[MACE-MPA-0 (machine-learned potential)] Mo2CrW2ZrN6 (P312) (remark: doubtful: the cell and its end members may not have kept one structure): energy of mixing from ZrW2Mo3N6 and ZrW2Cr3N6 in the P312 structure = 13.69 meV/atom